Computed values

GFN1-xTB (tight binding) run on Ge9Pb in R3m, No. 160 finished: average DOS within approximately ±0.2 eV of the Fermi level = 0.088 states/eV per atom
SG4 run on BaCu2Mg2 in I4/mmm, No. 139, +0.75% uniaxial strain along [001] finished: lowest zone-centre optic mode frequency (negative when imaginary) = 97.73 cm⁻¹
DFT (r2SCAN) run on CsIrO6Rb2 in Fm-3m, No. 225 (remark: doubtful) finished: hole conductivity effective mass (directional harmonic mean) = 7.645 mₑ
EV93 run on Ba4Br5P in Immm, No. 71 finished: calculated electronic band gap = 1.97 eV